Calculated properties

PBE+D2 run on rock-salt ScN, (110) face, 11.1 Å thick film finished: work function Φ = 3.14 eV
DFT-PBE run on Ag2GeO3 in Pmmn, orthorhombic, (100) face, 7.6 Å thick film finished: work function Φ = 5.27 eV
DFT (LDA) run on AuCdSb in F-43m, cubic, (110) face, 11.8 Å thick film finished: work function Φ = 4.66 eV
DFT-PBEsol run on CoPt3Ni2 in P4/mmm, tetragonal, (110) face, 3.8 Å thick film finished: work function Φ = 5.48 eV
DFT-PBEsol run on SrCuNiAs2 in I-4m2, tetragonal, (100) face, 8.3 Å thick film finished: work function Φ = 3.76 eV
DFT-PBEsol run on Ca3MnO4 in C2/m, monoclinic, (010) face, 5.0 Å thick film finished: work function Φ = 2.39 eV
DFT-PBEsol run on Zr2PtZn in P4mm, tetragonal, (110) face, 9.5 Å thick film finished: work function Φ = 4.08 eV
optB88-vdW run on HfZrSe2Te2 in P2/m, monoclinic, 2D sheet, 1L nanosheet finished: work function Φ = 5.12 eV
DFT-PBEsol run on MnCoF4 in Cmmm, orthorhombic, (100) face, 10.1 Å thick film (remark: not the ground state) finished: work function Φ = 5.24 eV
BLYP run on L10 NiCu, (110) face, 7.1 Å thick film finished: work function Φ = 4.34 eV
DFT (LDA) run on HfGa2-type TiAl2, (001) face, 18.1 Å thick film finished: work function Φ = 4.46 eV
DFT-PBE run on C54-TiSi2, (010) face, 8.3 Å thick film finished: work function Φ = 4.51 eV [experimental value: TiSi2 (Fddd): work function 3.95 eV]
DFT (LDA) run on TiIrO4 in Cmmm, orthorhombic, (100) face, 12.7 Å thick film finished: work function Φ = 6.11 eV
DFT-PBE run on PdSe in P6_3/mmc, hexagonal, (11-20) face, 7.6 Å thick film finished: work function Φ = 5.01 eV
DFT (r2SCAN) run on NiFe, (001)-oriented slab, thickness ≈ 9 Å, indexed as {10-10} in the underlying hexagonal cell, Ru substituted for the outermost Fe finished: work function Φ = 4.60 eV
DFT-PBEsol run on TaNbC in P3m1, trigonal, (11-20) face, 7.8 Å thick film finished: work function Φ = 3.58 eV
DFT (LDA) run on rutile VO2 in P42/mnm, (100) surface, 4.6 Å film finished: work function Φ = 5.74 eV [experimental value: VO2 (P21/c): work function 4.81 eV]
DFT (r2SCAN) run on MnP-type PdGe, (010) face, 5.4 Å thick film finished: work function Φ = 4.49 eV
DFT-PBEsol run on FePd in R-3m, (10-10) surface, 6.2 Å film finished: work function Φ = 4.68 eV
BLYP run on In in Fm-3m, (110) surface, 11.8 Å film finished: work function Φ = 3.24 eV [experimental value: In (tetragonal, In type, I4/mmm): work function 4.08 eV]
PBE+D3 run on hcp Zn, (10-10) face, 13.7 Å thick film finished: work function Φ = 4.11 eV [experimental value: Zn (hcp, P63/mmc): work function 4.33 eV (photoelectric)]
PBE+rVV10L run on FeNiB2, (010)-oriented slab, thickness ≈ 7 Å, indices referred to the ordered cell finished: work function Φ = 4.78 eV
DFT (LDA) run on NbMo2, (10-10)-oriented slab, thickness ≈ 12 Å, indexed as {211} in the underlying cubic cell, Re substituted for the outermost Mo finished: work function Φ = 4.72 eV
PBE+SOC run on ordered W0.6Mo0.4, (100)-oriented slab, parent-cubic {211} orientation, with a thickness of about 13 Å finished: work function Φ = 4.34 eV